| formula | space group | system | experiment | method | calculated VBM–CBM gap [eV] |
|---|---|---|---|---|---|
| Al6Sr2O11 | Pnnm | - | - | DFT-r2SCAN | 4.93 |
| yttrium disulfide | P21/c | - | - | DFT-HSE06 | 3.26 |
| SnNiCaN2 | R3m | - | - | DFT-r2SCAN | 0.38 |
| Zn2Mn2Ba2As2Te3 | I-4m2 | - | - | DFT-HSE06 | 1.30 |
| lithium cobaltate | Pna21 | - | - | r2SCAN+U | 1.55 |
| SbC2N2F5 | Cmcm | - | - | HSE06+D3 | 6.55 |
| PdGeF6 | Fm-3m | - | - | DFT-HSE06 | 3.58 |
| boric oxide | P63 | - | B2O3 (amorphous): optical gap = 7.2 eV | DFT-HSE06 | 7.62 |
| Co5Mg3K3Te4O24 | P312 | without spin polarization | - | r2SCAN+rVV10 | 2.08 |
| BaInNb2N5 | P63/mmc | - | - | DFT-r2SCAN | 0.20 |
| ZrCa2S4 | Pnma | - | - | DFT-HSE06 | 1.55 |
| IrRuO3 | P21/m | - | - | DFT-r2SCAN | 0.00 |
| SnBi2O4 | P21/c | - | - | r2SCAN+rVV10 | 0.00 |
| In3Te4Br | Pna21 | - | - | DFT-HSE06 | 1.71 |
| TiNb3VTe2Se6 | P63/mmc | - | - | DFT-PBEsol | 0.00 |
| W2MoO7 | P1 | - | - | r2SCAN+U+rVV10 | 0.64 |